Calculated properties

When nitrogen substituting for oxygen complexed with lithium substituting for zinc in InGaZnO4 [P2/m] (Ga and Zn ordered in rows, charge -1, spin 1/2, on the O site with 2 Ga and 2 Zn at a mean 2.03 Å, about Cs symmetry, nucleus: Ga with 4 O at 1.88 to 2.09 Å and 1 N at 1.90 Å, 1.9 Å from the atom with the most spin, mean of 2 alike) is calculated with HSE (remark: the isotropic part lacks core polarization), the principal ⁶⁹Ga hyperfine value (smallest in size) is -130 MHz, the principal ⁶⁹Ga hyperfine value (middle in size) is -133 MHz and the principal ⁶⁹Ga hyperfine value (largest in size) is -136 MHz.

We ran optB88-vdW//rev-vdW-DF2 on the reaction Nb(CH3)* + H* → Nb* + CH4* on Si-terminated NbSi2(10-12) (remark: this method puts whole depositions too far uphill; the surface itself rearranges) and found that its reaction energy (each species adsorbed separately) is 0.25 eV.

We ran r²SCAN on vacant O site in amorphous In–Ga–Zn oxide (In:Ga:Zn = 10:1:1) (mean value over the sites) (remark: a learned potential made the glass; probably too shallow; leaves out levels buried in the valence band, so may be too shallow; some of its traps are shallow in r2SCAN, and may ionise in a larger cell) and found that its filled Kohn-Sham defect level relative to the conduction band minimum (charge 0) is -0.39 eV.

We ran r2SCAN+rVV10 on a C atom (bonded to O and 2 C) of intact adsorbed acetone on Ir(111) slab with a p(2×2) array of O adatoms in threefold fcc positions (¼ monolayer) (0.98 nm⁻² coverage) and found that its bond length C-O is 1.24 Å, its shortest bond length C-C is 1.48 Å, its longest bond length C-C is 1.49 Å and its height above the adsorbate-free surface's top heavy atom is 2.0 Å.

We ran r2SCAN ΔSCF on r2SCAN+rVV10 geometries on an O atom (bonded to C, and to Cu of the surface) of intact adsorbed EtCOOH on Cu(111) (clean surface) (1.14 nm⁻² coverage) (remark: its lab check passed, but had no case like this) and found that its core-level O 1s binding energy (from the Fermi level, calibrated to one measured line) is 532.23 eV.

When W on Ti's site next to a vacancy of Ti in rock-salt TiN [Fm-3m] (in the lowest form on its migration path) is calculated with RPBE (remark: a rival form or path lies close; not checked against measurements), the lowest principal value of the elastic dipole (positive if it expands the crystal) is -4.8 eV, the middle principal value of the elastic dipole (positive if it expands the crystal) is -4.6 eV and the highest principal value of the elastic dipole (positive if it expands the crystal) is -2.8 eV.

We ran r²SCAN on lanthanum-doped Hf0.5Zr0.5O2 in the polar Pca2_1 phase, La on 6.25% of cation sites with compensating V_O on 1.56% of O sites ((111) film, +3% biaxial strain, one Hf15Zr15La2O63 SQS, lowest-barrier unconstrained switching path found, 32 f.u.) (remark: not checked against measurements) and found that its switching barrier is 38.0 meV per formula unit.

We ran LDA + Landauer transport on the body-centred cubic Mo(110) / melt-quenched MoO3 / body-centred cubic Mo(110) structure with a MoO3 thickness near 7 Å (most stable of 3 small samples, stacking sequence given bottom to top, close-packed rows aligned) (remark: the same calculation in r2SCAN missed its lab check on sharp joins of pure metals; a learned potential made the glass; the film has reacted with the leads; its magnetic state is unsure) and found that its specific resistance is 4.38 fΩ m², its mean electron reflection probability is 84.1 % and its Landauer conductance per area is 0.1919 ×10¹⁵ S/m².

We ran ωB97M-V//ωB97X-D3(BJ) on the gas-phase dissociation Nb(O)Me2⁻ → NbMe2⁻ + O (remark: not checked against measurements; a ground state's spin is unsure) and found that its dissociation energy at 0 K is 8.12 eV.

When a free pair of neutral iodine and osmium atoms (collision: head-on, energy: CM frame, electronic state: lowest found) is calculated with scalar-relativistic LDA (remark: not checked against measurements), the distance of closest approach (at 300 eV) is 1.011 Å, the distance of closest approach (at 1000 eV) is 0.758 Å and the distance of closest approach (at 3000 eV) is 0.559 Å.

When an In atom (bonded to 6 O at 2.11 to 2.59 Å) in amorphous In2O3 (quenched sample no. 4, free of defects) is calculated with r2SCAN with semicore states (remark: such values missed their lab check, which had only other elements; a learned potential made the glass), the quadrupole coupling C_Q of ¹¹⁵In is 237 MHz.

When C2H6* → 2 CH3* on Rh(211) is calculated with rev-vdW-DF2 (remark: this method missed its lab check), the activation barrier from the adsorbed reactant is 1.43 eV and the energy of the transition state relative to the gas-phase reactant is 1.04 eV.